[r2SCAN on r2SCAN+rVV10 geometries] chlorinated α-Al2O3(0001), with 5.1 terminal Cl and 5.1 bridging OH per nm², surface Al atom (bonded to 3 O, and to N of the adsorbate; 2.1 Å below the adsorbate-free surface's top heavy atom; one of 2 alike) beside the adsorbed product of the step O-H* + Hf(NEtMe)4 → O-Hf(NEtMe)3* + HNEtMe, coverage 0.73 per nm² (remark: the product may have lower forms): ground-state Bader charge of Al = 2.46 e, final-state partial charge on Al from Bader analysis, including the charge of the core hole = 2.88 e, spread of initial-state Al 2p3/2 binding-energy shifts over like sites (maximum minus minimum) = 0.33 eV
[DFT (r2SCAN)] wurtzite AlN (space group P63mc), Hf on Al's site next to Hf on Al's site, charge -2, atom: Al with 4 N at 1.76 to 1.90 Å, 3.4 Å from the defect: ground-state Bader charge of Al = 2.39 e, Δq_Bader(Al) relative to the pristine bulk = -0.01 e